With r2SCAN, we obtain for CaCu5-type Cu5Sr (remark: not checked against measurements) a (ħω_p,a)² of 23.8 eV² and a cc component of the squared intraband plasma frequency, (ħω_p,cc)² of 56.8 eV².
With PBEsol, we obtain for B4V3 [Immm] (remark: not checked against measurements) a (ħω_p,a)² of 28.1 eV², a b-axis Drude plasma energy squared of 23.1 eV² and a cc component of the squared intraband plasma frequency, (ħω_p,cc)² of 24.4 eV².
Calculations on Al5W [P6322] with r2SCAN (remark: not checked against measurements) yield a (ħω_p,a)² of 17.6 eV² and a cc component of the squared intraband plasma frequency, (ħω_p,cc)² of 13.7 eV².
With r2SCAN + SOC, we obtain for Pt8Ti [I4/mmm] (remark: not checked against measurements) a (ħω_p,a)² of 21.4 eV² and a cc component of the squared intraband plasma frequency, (ħω_p,cc)² of 27.0 eV².
Calculations on NiAs-type CuSn with r2SCAN + SOC (remark: not checked against measurements) yield a (ħω_p,a)² of 71.7 eV² and a cc component of the squared intraband plasma frequency, (ħω_p,cc)² of 57.7 eV².
Calculations on Co2Si2Zr [I4/mmm] with r2SCAN + SOC (remark: not checked against measurements) yield a (ħω_p,a)² of 13.8 eV² and a cc component of the squared intraband plasma frequency, (ħω_p,cc)² of 30.8 eV².
With r2SCAN, we obtain for B31 rhodium silicide (remark: not checked against measurements) a (ħω_p,a)² of 1.48 eV², a b-axis Drude plasma energy squared of 12.4 eV² and a cc component of the squared intraband plasma frequency, (ħω_p,cc)² of 5.70 eV².
Calculations on C14 Os2Sc with PBEsol (remark: not checked against measurements) yield a (ħω_p,a)² of 10.4 eV² and a cc component of the squared intraband plasma frequency, (ħω_p,cc)² of 30.9 eV².
Calculations on Pd2Si2Y [I4/mmm] with PBEsol (remark: not checked against measurements) yield a (ħω_p,a)² of 21.3 eV² and a cc component of the squared intraband plasma frequency, (ħω_p,cc)² of 45.9 eV².
With PBEsol, we obtain for GeMgNi [Pnma] (remark: not checked against measurements) a (ħω_p,a)² of 12.8 eV², a b-axis Drude plasma energy squared of 30.4 eV² and a cc component of the squared intraband plasma frequency, (ħω_p,cc)² of 19.6 eV².
With RPBE, we obtain for MnP-type palladium monosilicide [Pnma] (remark: not checked against measurements) a (ħω_p,a)² of 33.1 eV², a b-axis Drude plasma energy squared of 25.7 eV² and a cc component of the squared intraband plasma frequency, (ħω_p,cc)² of 21.5 eV².
With RPBE, we obtain for D022 VNi3 [I4/mmm] (remark: not checked against measurements) a (ħω_p,a)² of 13.5 eV² and a cc component of the squared intraband plasma frequency, (ħω_p,cc)² of 13.2 eV².
With RPBE, we obtain for Co2Si2Y [I4/mmm] (remark: not checked against measurements) a (ħω_p,a)² of 11.0 eV² and a cc component of the squared intraband plasma frequency, (ħω_p,cc)² of 21.4 eV².
Calculations on CrB-type tantalum monoboride with r2SCAN (remark: not checked against measurements) yield a (ħω_p,a)² of 19.7 eV², a b-axis Drude plasma energy squared of 29.7 eV² and a cc component of the squared intraband plasma frequency, (ħω_p,cc)² of 30.1 eV².
Calculations on CaGe2Ni2 [I4/mmm] with PBEsol (remark: not checked against measurements) yield a (ħω_p,a)² of 27.8 eV² and a cc component of the squared intraband plasma frequency, (ħω_p,cc)² of 28.6 eV².
With r2SCAN + SOC, we obtain for hcp rhenium [P6_3/mmc] (remark: not checked against measurements; the lattice has imaginary phonons at 295 K in one or more functionals) a (ħω_p,a)² of 36.8 eV² and a cc component of the squared intraband plasma frequency, (ħω_p,cc)² of 45.1 eV².